First-principles data

Formula	Space group	Case	Theory	Result
bcc Fe	Im-3m	-2.4% uniaxial strain along [001]	PET-OMat-S (machine-learned potential)	E_strain 3.568 meV per atom; uniaxial stress (tension positive) -4.267 GPa
SrCu2O2	I41/amd	+1.6% biaxial strain in the (001) plane	DFT (PBE)	E_strain 1.677 meV per atom; mean in-plane stress (negative in compression) 1.226 GPa
GeSn5N8	F-43m	+3% uniaxial strain along [001], other dimensions held	PET-OMat-S (machine-learned potential)	E_strain 8.634 meV per atom; uniaxial stress (tension positive) 6.929 GPa
Ge3Si5	P3m1	-1.5% biaxial strain in the (0001) plane	Tersoff (force field)	E_strain 6.061 meV per atom; mean in-plane stress (negative in compression) -3.171 GPa